Simulation summary

TiCoP in Pnma, #62, (010) slab, thickness t = 3.5 Å by HSE06 hybrid DFT -> density of states within about 0.2 eV of the Fermi level 0.615 states/eV per atom
MnNiSe2 in P-3m1, #164, (10-10) slab, thickness t = 12.6 Å by DFT-LDA -> density of states within about 0.2 eV of the Fermi level 0.541 states/eV per atom, spin polarisation near the Fermi level 27.38 %, largest spin moment on one atom 3.762 μB
Sr2Ag2In, (101) slab, ~9 Å thick, indexed on the ordered crystal's axes, outermost Sr replaced by Ba by rev-vdW-DF2 -> density of states within about 0.2 eV of the Fermi level 0.646 states/eV per atom
Sc2Pt2Ga, (100) slab, ~8 Å thick, indexed on the ordered crystal's axes, outermost Ga replaced by In by HSE12s+SOC -> density of states within about 0.2 eV of the Fermi level 0.493 states/eV per atom
Ba2Mn3As2O2 in I4/mmm, #139, (100) slab, thickness t = 3.9 Å by DFT (PBEsol) (remark: not the ground state) -> density of states within about 0.2 eV of the Fermi level 0.557 states/eV per atom, spin polarisation near the Fermi level -42.38 %, largest spin moment on one atom 3.692 μB
La2Pd6P, (0001) film, about 11 Å thick (on the ordered crystal's own axes), with Pt for the outermost Pd by TASK (remark: doubtful) -> density of states within about 0.2 eV of the Fermi level 0.447 states/eV per atom
Y2NiIn in P4/mmm, (110) surface, 12.0 Å film by HSE06 hybrid DFT -> density of states within about 0.2 eV of the Fermi level 0.509 states/eV per atom
AuCu4 in I4/mmm by r2SCAN+D4 -> density of states within about 0.2 eV of the Fermi level 0.283 states/eV per atom
CrP2, (100) slab, approximately 7 Å thick, with Mo on the outermost Cr sites by r2SCAN meta-GGA -> density of states within about 0.2 eV of the Fermi level 0.479 states/eV per atom
BaGa2Al4, (110) slab, ~9 Å thick, indexed on the ordered crystal's axes, outermost Ga replaced by Si by r2SCAN meta-GGA (remark: doubtful) -> density of states within about 0.2 eV of the Fermi level 0.250 states/eV per atom
Zr5MoRh4 in P4/mmm, #123 by DFT-LDA -> density of states within about 0.2 eV of the Fermi level 0.829 states/eV per atom
K2IrBr6 in Fm-3m, (111) surface, 5.9 Å film by BEEF-vdW -> density of states within about 0.2 eV of the Fermi level 1.222 states/eV per atom
Zr5NbC6 in C2/m, #12, (010) slab, thickness t = 4.9 Å by r2SCAN+SOC -> density of states within about 0.2 eV of the Fermi level 0.432 states/eV per atom
CaYCu2Ga4 in Amm2, #38 by HSEsol -> density of states within about 0.2 eV of the Fermi level 0.225 states/eV per atom
Zr2AlSi2 in C2/c, #15, (010) slab, thickness t = 10.4 Å by r2SCAN+SOC -> density of states within about 0.2 eV of the Fermi level 0.422 states/eV per atom
VWRu, (100) slab, approximately 8 Å thick, with Os on the outermost Ru sites by r2SCAN meta-GGA -> density of states within about 0.2 eV of the Fermi level 0.923 states/eV per atom